DFT results

According to HSE06, the (010) surface of YTaN2O in Pmc21 (12.2 Å film) has an ionisation energy of 5.7 eV.
According to PBEsol, a neutral Cu-on-Al antisite (9-fold site) in PtCu₂Al₂ in P3m1 (30-atom simulation cell, with respect to the elemental phases) has a formation energy of 1.1 eV.
At the EAM (force field) level, CoPt2Cu in P4/mmm shows a single-crystal elastic constant C44 of 89.57 GPa, a Hill-averaged Poisson ratio of 0.372, a polycrystalline longitudinal sound velocity of 4.211 km/s, a polycrystalline transverse sound velocity of 1.898 km/s and a Debye temperature derived from elastic moduli of 272.1 K.
According to PET-OMat-S (machine-learned potential), KRhSeS in C2/m has a compression modulus of 57 GPa.
At the HSE06 level, V₃Mo₅N₈ in P3̄m1 shows a density of states within about 0.4 eV of the Fermi energy of 0.373 states/eV per atom.
According to PBEsol, Hf₃ZrCo₄Ni₄Zn₄ in P4̄3m has a density of states within about 0.4 eV of the Fermi energy of 0.707 states/eV per atom, a highest zone-center phonon frequency of the computed cell of 239.1 cm^-1 and a mixing energy relative to ZrCoNiZn and HfCoNiZn in the F4̄3m structure of 0.264 meV per atom.
According to MS0, the (0001) surface plane of Sc₃Ga in P6₃/mmc (9.8 Å slab) has a density of states within about 0.2 eV of the Fermi energy of 1.361 states/eV per atom.
At the r²SCAN+SOC level, Au replacing Ag in HfPd₆Ag in P4/mmm (substituted fraction x = 1/4) (remark: doubtful: it includes the strain energy of another functional's geometry) shows a ΔE_sub of -0.3 eV.
According to HSE06, Pb₇S₃Se₄ in C2/m has a computed largest energy gap near the Fermi level of 0.822 eV and a computed ε(lowest unoccupied) − ε(highest occupied) of 0.822 eV.
According to HSE12s, the (100) surface of Cs2RbI3 in Immm (10.6 Å film) has an electron affinity χ of 1.5 eV.
At the WC level, Pb replacing Ru in RuAl₂ in I4/mmm (substituted fraction x = 1/16) (remark: doubtful: it includes the strain energy of another functional's geometry) shows a ΔE_sub of 5.0 eV.
At the PBEsol level, a (001)-oriented slab of PtCu₄ (thickness ~7 Å, Ag replacing the outermost Cu atoms) shows an average nearest-neighbor distance of 2.545 Å, a thickness t measured between outermost atomic centres of 6.133 Å and a substituent–host nearest-neighbor distance in the film of 2.569 Å.
At the GAM level, a neutral vacant O site (site 3 of 8) in HfTiSi₂O₈ in Cm (simulation box of 36 atoms) (remark: doubtful: differences from other cells or methods may come from unequal k-meshes, smearings or other settings) shows a largest local magnetic moment (spin contribution) of 1.097 μ_B.
At the LDA level, Cr replacing Mo (6-fold site) in HfMoCN in P31m (x_Cr = 16.7%) shows a density of states within about 0.4 eV of the Fermi energy of 0.454 states/eV per atom.
At the LDA level, CoPt₄Ni₃Si₈ in Pm shows a density of states within about 0.4 eV of the Fermi energy of 0.265 states/eV per atom.
According to HSE06, the (100) surface plane of LiFeCl₄ in I4̄ (5.6 Å slab) has an ionisation energy of 8.9 eV.
At the r²SCAN+D3(BJ) level, Te replacing Br in C₂NH₈Br in P2₁/m (substituted fraction x = 1/4) shows a total magnetic moment per cell of 1 μ_B and a largest local magnetic moment (spin contribution) of 0.418 μ_B.
According to r²SCAN+SOC, a neutral Nb vacancy in Ti2TaNbC4 in Pmmm (32-atom cell) has a density of states within about 0.4 eV of the Fermi energy of 0.255 states/eV per atom.
At the LDA level, the (112̄0) surface plane of Mg₂PtSn in P6₃/mmc (11.5 Å slab) shows a computed E_gap of 0.0 eV.
According to GLLB-SC, Mg2PbSe2Te in Cmc21 has a computed E_gap of 3.0 eV.
At the r²SCAN+rVV10 level, Fe replacing W in scheelite calcium tungstate (x_Fe = 25%) shows a total magnetic moment per cell of 2 μ_B and a largest local magnetic moment (spin contribution) of 1.363 μ_B.
According to HISS, the (010) surface plane of Mg₂La₃Pt₂AuIn in Amm2 (6.6 Å slab) (remark: doubtful: it includes the strain energy of another functional's geometry) has a surface energy of 1.1 J/m².
At the r²SCAN+rVV10+SOC level, the (100) surface plane of Hf₄ZrC₂N₃ in C2/m (9.3 Å slab) (remark: doubtful: it includes the strain energy of another functional's geometry) shows a surface energy of 3.2 J/m².
At the HSE06 level, La2Ir4AsP3 in P-4m2 shows a density of states within about 0.4 eV of the Fermi energy of 0.293 states/eV per atom.
At the r²SCAN+D3(BJ)-ATM level, Sr replacing La in LaScB₂O₆ in R3̄ (substituted fraction x = 1/4) shows a total magnetic moment per cell of 0.996 μ_B and a largest local magnetic moment (spin contribution) of 0.058 μ_B.
According to HISS+SOC, a (001)-oriented slab of ordered Sc₀.₆Ga₀.₄N (film thickness ~8 Å, {110}-oriented with respect to the parent cubic axes) has an electron affinity χ of 2.0 eV.
According to PBEsol, Zr₈Au₄Zn₃Hg in Immm has a crystallographic density D_x of 10.64 g/cm3, an average nearest-neighbor distance of 2.928 Å, a lattice parameter a of 6.029 Å, a unit-cell edge length b of 8.283 Å, a cell parameter along the c axis of 11.96 Å and a mean separation ⟨d⟩ between zinc and its 12 closest neighbors of 2.968 Å.
At the PBEsol level, the (100) surface of UIr2Ge2 in P4/nmm (8.3 Å film) (remark: not the ground state) shows an average nearest-neighbor distance of 2.533 Å, a film thickness t from the outermost nuclear positions of 6.968 Å and a minimum nearest-neighbour distance of 2.420 Å.
According to PBEsol+D3, the (010) surface of Mg2Cd2ZnS5 in Cm (4.0 Å film) (remark: doubtful: it includes the strain energy of another functional's geometry) has a surface energy of 0.7 J/m².
According to MACE-MPA-0 (machine-learned potential), In replacing Sn in BeAg₂SnS₄ in I4̄ (substituted fraction x = 1/4) has a ΔE_sub of -0.1 eV.
According to PBEsol+DMFT, CrCo₈ in I4/mmm has a maximum long-time d-shell magnetic moment in the paramagnetic phase of 1.041 μ_B and a highest instantaneous on-site magnetic moment of the d electrons of 2.488 μ_B.
According to LDA, the (001) surface plane of ScAgSe₂ in P2₁2₁2₁ (13.1 Å slab) has an ionisation energy of 5.9 eV.